Computed values

HSE06 gives the (10-11) trigonal Mn2SrF6 surface (P-31m) (3.5 Å thick film) an E_surf of 0.42 J m⁻².
HISS predicts that the (100) orthorhombic Mo4WNb2 surface (Fmm2) (4.7 Å thick film) (remark: doubtful: it includes the strain energy of another functional's geometry) has an E_surf of 3.57 J m⁻².
r2SCAN gives the (100) monoclinic Ag2BaSiSe2Te2 surface (C2) (14.7 Å thick film) an E_surf of 0.23 J m⁻².
r2SCAN gives the (111) cubic Al2Rh6B surface (Fm-3m) (4.5 Å thick film) an E_surf of 2.16 J m⁻².